DFT results

[r²SCAN+U+rVV10] rubidium iron oxide RbFeO2 (space group Ima2): calculated band gap = 3.67 eV
[GGA-PBE] V5N2H4 (space group I4/mmm): bulk modulus = 168 GPa